Simulation summary

Crystal & Space group & Functional & Result \\
\hline
ordered Al₂Te₁.₅S₁.₅ & Cm, no. 8 & vdW-DF-C09 & atomic volume 27.2 Å3/atom \\
Zr6CuTe2 & P-62m & PET-MAD-S 1.6 (machine-learned potential) & lowest optical phonon frequency at Γ (imaginary shown as negative) 99.26 cm⁻¹ \\